1. Fe4GaAs (P-62m, no. 189): DFT (r2SCAN) volume 16 Å³/atom